[DFT-r2SCAN] MgVRhIr (F-43m, #216): states at the Fermi level per eV per atom of its element (V 3d) = 2.09, states at the Fermi level per eV per atom of its element (Rh 4d) = 0.74, states at the Fermi level per eV per atom of its element (Ir 5d) = 0.50
[r²SCAN+U] CuMn5(PO4)6 (P1): nearest neighbours (P–O) = 1.50 Å, nearest neighbours (Mn–O) = 1.84 Å, nearest neighbours (Cu–O) = 1.92 Å
[DFT-r2SCAN] Ca2Mg3Au2Al (Cm, #8): shear modulus = 22.4 GPa, Young's modulus = 58.5 GPa, Poisson ratio = 0.31, density = 5.21 g/cm³, hydrostatic bulk modulus = 50.2 GPa, universal anisotropy index = 2.1
[r²SCAN+rVV10] CsTlSb (P-1): sunlight absorbed by an opaque piece = 64 %, daylight through a 10 nm film = 45 %, width of hyperbolic range = 0.00 eV, mean interband ε2 from 800 to 2500 nm = 7.2
[r²SCAN+SOC] RbLiN2H4S2O6 (P-1, #2): valence spin splitting = 0.00 meV, valence spin splitting coefficient α = 0.00 eV Å, conduction spin splitting = 0.00 meV, conduction spin splitting coefficient α = 0.00 eV Å
[DFT-r2SCAN] YIrSi (P4/nmm): site moments (Y) = 0.07 μB
[r²SCAN+rVV10] BaRhBiSb (P4/nmm, #129): electrons per atom (filled shells, Bi 6p) = 3.7, band centre from the Fermi level (filled shells, Bi 6p) = -2.02 eV, electrons per atom (filled shells, Sb 5s) = 1.7, band centre from the Fermi level (filled shells, Sb 5s) = -9.99 eV, electrons per atom (filled shells, Sb 5p) = 3.7, band centre from the Fermi level (filled shells, Sb 5p) = -3.41 eV
[r²SCAN+SOC] Nb4Rh5Bi5 (I-4): valence spin splitting = 31 meV, valence spin splitting coefficient α = 0.22 eV Å, conduction spin splitting = 7 meV, conduction spin splitting coefficient α = 0.08 eV Å
[r²SCAN+rVV10] Ba6SbI5 (C2/m, #12): field gradient Vzz (Sb) = 0.56 ×10²¹ V/m², field gradient's asymmetry (Sb) = 0.35, quadrupole coupling size (Sb) = 7.33 MHz, highest NQR line (Sb) = 2.15 MHz
[DFT-r2SCAN] ScMnGe (P-62m, #189): net moment = 0.00 μB per atom
[DFT-r2SCAN] PrCu2Ge2 (I4/mmm, #139): states at the Fermi level = 0.25 per eV per atom
[r²SCAN+rVV10] MgIn15Bi4 (P4/mmm, #123): absorption of a small sphere in water (400 to 700 nm) = 7.0 μm²/μm³, absorption of a small sphere in water (700 to 1350 nm) = 1.7 μm²/μm³
[r²SCAN+U] Rb4NpO5 (I4, #79): net moment = 0.00 μB per atom
[r²SCAN+rVV10] TlReOCl4 (C2/m, #12): hole mass (at 11° from c) = 1.6 m_e, hole mass (along b) = 2.2 m_e, hole mass (at 11° from the normal to the bc plane) = 2.2 m_e
[DFT-r2SCAN] BaY2Ga6 (P6/mmm, #191): volume = 23.3 Å³ per atom
[r²SCAN+rVV10] C5H8N2O (P-1, #2): computed least direct gap slope with log volume = 1.68 eV, hydrostatic bulk modulus = 12.4 GPa
[DFT-r2SCAN] CoRh6Pd (C2/m): volume = 13.6 Å³ per atom
[DFT-r2SCAN] TiNbAl6 (P4/mmm, #123): plasma frequency = 2.78 eV, rms Fermi velocity = 4.20 ×10⁵ m/s, resistivity times mean free path = 28.3 ×10⁻¹⁶ Ω m², lowest plasma frequency = 2.50 eV, highest plasma frequency = 2.90 eV, resistivity times mean free path along best axis = 26.3 ×10⁻¹⁶ Ω m²
[DFT-r2SCAN] Sr3In4Ge4 (Immm): volume = 26.9 Å³ per atom
[DFT-r2SCAN] Mg5Pd4Al4 (I4/m, #87): interband ε2 (0.5 eV) = 113, interband ε2 (0.75 eV) = 104, interband ε2 (1 eV) = 69, interband ε2 (1.25 eV) = 41, interband ε2 (1.5 eV) = 28, interband ε2 (2 eV) = 16
[DFT-r2SCAN] Mn3Fe13 (Amm2): mean Bader basin volume (Mn) = 11.8 Å³, mean Bader basin volume (Fe) = 12.1 Å³
[DFT-r2SCAN] IrAu3Zn4 (P4/mmm, #123): volume = 15.1 Å³ per atom
[DFT-r2SCAN] PuPdIn (P6_3/mmc, #194): electrons per atom (filled shells, Pu 6d) = 2.5, band centre from the Fermi level (filled shells, Pu 6d) = -2.67 eV, electrons per atom (filled shells, Pu 5f) = 5.4, band centre from the Fermi level (filled shells, Pu 5f) = -1.13 eV, electrons per atom (filled shells, Pd 4d) = 9.2, band centre from the Fermi level (filled shells, Pd 4d) = -3.04 eV
[DFT-r2SCAN] IrBiSb (P2_1/c, #14): nearest neighbours (Ir–Sb) = 2.61 Å, nearest neighbours (Ir–Bi) = 2.79 Å
[r²SCAN+rVV10] Sn5Se4 (P2_1/c, #14): energy of formation = -0.33 eV per atom
[r²SCAN+rVV10] C2H5N5 (P3_1, #144): nearest neighbours (H–N) = 1.04 Å, nearest neighbours (C–H) = 1.09 Å, nearest neighbours (N–N) = 1.30 Å, nearest neighbours (C–N) = 1.33 Å
[r²SCAN+U+rVV10] Rb2NiBr4Cl2 (I4/mmm, #139): quadrupole coupling size (Ni) = 1.94 MHz, highest NQR line (Ni) = 0.972 MHz, field gradient Vzz (Br) = 38.9 ×10²¹ V/m², field gradient's asymmetry (Br) = 0.48, quadrupole coupling size (Br) = 290 MHz, highest NQR line (Br) = 151 MHz
[DFT-r2SCAN] Pt2CuGe (Cmcm, #63): states at the Fermi level per eV per atom of its element (Pt 5d) = 0.22, states at the Fermi level per eV per atom of its element (Cu 3d) = 0.14, states at the Fermi level per eV per atom of its element (Ge 4s) = 0.075, states at the Fermi level per eV per atom of its element (Ge 4p) = 0.28
[DFT-r2SCAN] Eu2FeH6 (Fm-3m, #225): distance to the next valence band of its spin = 0.00 eV, distance to the valence top of the other spin = 1.63 eV
[DFT-HSE06] Sc4Ti2C3S3 (C2/c, #15): computed band gap = 0.00 eV
[DFT-r2SCAN] CaGe2F6 (C2/c, #15): mean Bader basin volume (Ca) = 12.1 Å³, mean Bader basin volume (Ge) = 23.2 Å³, mean Bader basin volume (F) = 17.5 Å³
[DFT-r2SCAN] Hf2TiAuN (P4/mmm, #123): electrons per atom (filled shells, N 2p) = 4.1, band centre from the Fermi level (filled shells, N 2p) = -5.63 eV